Ru in an interstitial position in α-alumina (space group R-3c) (net spin 1 μB at charge +1 and 2 μB at charge 0) was studied in DFT-r2SCAN (remark: the spin is unsure; from an extrapolated curve; such barriers missed their lab check, and real ones can be far lower), where its ΔEb for electron capture, q = +1 (classical, from potential energy curves along the configuration coordinate) equals 0.01 eV.

F trapped at a vacancy of Si in Ni3Si (space group Pm-3m) (F next to 12 Ni, including the vacancy's formation, F taken from F2 gas, removed Si referred to the pure element) was studied in RPBE on rescaled r2SCAN geometries (remark: not checked against measurements), where its dissolution energy neglecting zero-point vibrations equals 2.60 eV.

dissociative electron attachment to gas-phase IrF2(OH) producing IrF2⁻ and OH was studied in ωB97M-V//ωB97X-D3(BJ) (remark: not checked against measurements), where its thermodynamic threshold energy at 0 K equals -0.06 eV.

A N-on-Ga antisite in wurtzite gallium nitride (space group P6_3mc) (charge +3, spin 1/2, about Cs symmetry, nucleus: Ga with 4 N at 1.94 to 1.96 Å, 3.49 Å from the atom with the most spin) was studied in DD-PBE0 on HSE06 geometries, where its nuclear quadrupole coupling constant (NQCC) of gallium-69 equals 4.13 MHz and its Voronoi spin population of the atom equals -0.002 electrons.

Within transition-state theory with Eckart tunneling on PBE0-D3(BJ)//ωB97X-D3(BJ), the gas-phase silylation Ti(CH3)Cl3 + Si2H6 → Ti(SiH3)(CH3)Cl2 + SiH3Cl (remark: not checked against measurements) is found to have a log10 k at 100 °C (high-pressure limit, k in cm³ molecule⁻¹ s⁻¹) of -37.8, a log10 k at 200 °C (high-pressure limit, k in cm³ molecule⁻¹ s⁻¹) of -33.0, a log10 k at 300 °C (high-pressure limit, k in cm³ molecule⁻¹ s⁻¹) of -29.8 and a log10 k at 400 °C (high-pressure limit, k in cm³ molecule⁻¹ s⁻¹) of -27.6.

Within HSE06 ΔSCF, an O atom (bonded to 2 Si at 1.61 to 1.62 Å with an angle of 133°; 2.2 Å from the defect's centre; 5.2 Å into the amorphous SiO2 from the interface) at an O vacancy (charge 0; 3.9 Å into the amorphous SiO2 from the interface) in a stack of Si(001)–SiO2 interface model 2 (remark: atoms' shifts narrowly missed their lab check; one small model of the interface) is found to have an O 1s BE shift (reference: mean peak position inside the amorphous SiO2, defect absent) of -0.26 eV.

Within r2SCAN + SOC + Boltzmann transport with a constant mean free path, SrAg2Ge2 (space group I4/mmm) (r2SCAN structure) (remark: not checked against measurements) is found to have a transverse Lorentz-force magnetoresistance Δρ/ρ (mean over three axes, B × MFP = 100 T nm) of 0.69 %, a transverse Lorentz-force magnetoresistance Δρ/ρ (mean over three axes, B × MFP = 1000 T nm) of 23 %, a three-axis-averaged longitudinal orbital magnetoresistance at Bλ = 100 T·nm of 0.27 % and a three-axis-averaged longitudinal orbital magnetoresistance at Bλ = 1000 T·nm of 11 %.

Within DD-r2SCAN, Y in an interstitial position in diamond cubic silicon (space group Fd-3m) (in its lowest form at each charge) is found to have a lowest diagonal component of the elastic dipole tensor in its principal axes, for charge state +2 and a Fermi level at the valence band edge (positive if it swells the crystal) of 15.4 eV, a middle principal elastic dipole moment at charge +2, Fermi level at VBM (sign convention: positive expands the crystal) of 16.3 eV and a maximum principal elastic dipole, charge +2, EF − E_VBM = 0 (positive for expansion) of 16.3 eV.